Computed values

gaseous PbOCl2, name: dichlorooxolead by ωB97X-D3(BJ) → interatomic distance d(Pb-O) 1.891 angstrom, distance from the lead centre to a ligand chlorine atom 2.370 angstrom, chlorine–lead–chlorine angle 100 deg, Cl–Pb–O interatomic angle 130 deg
fluorosilicate glass (SiOF) with 7% F (modelled as Si36F8O68), one Xe atom, at one cell's lowest site, centred 3.01 Å from the nearest atom of the undisturbed glass, closest contact Xe to F 3.14 Å by r2SCAN+rVV10 (remark: not checked against measurements; the glass is a bond-switching model) → gas insertion energy E_ins (w.r.t. the free gas, negative for binding) -0.30 eV, solution-energy zero-point correction ΔE_ZPE 0.01 eV
interstitial N2 in amorphous In-Ga-O (In:Ga = 3:1), at a void-edge site hosting molecular N2 at q = 0, neither N coordinated to a metal, EF = EC, N2 gas reference by DFT-r2SCAN (remark: a learned potential made the glass; not checked against measurements; without dispersion; one site in one model) → defect formation energy, q = 0 1.21 eV
reaction Al(CH3CH(CH2)CH3)2(acac)* → Al(CH3CH(CH2)CH3)(acac)* + CH3CH(CH2)CH3* on Al-terminated RuAl(100), acac: acetylacetonate by harmonic transition-state theory on RPBE//rev-vdW-DF2 → lg(k_fwd/s⁻¹) at 200 °C 2.2, lg(k_fwd/s⁻¹) at 300 °C 4.0, lg(k_fwd/s⁻¹) at 400 °C 5.3, lg(k_rev/s⁻¹) at 300 °C, site-normalised, unit coverages 1.3, log10 of the probability of reaction per surface impingement from the gas at 300 °C -11.0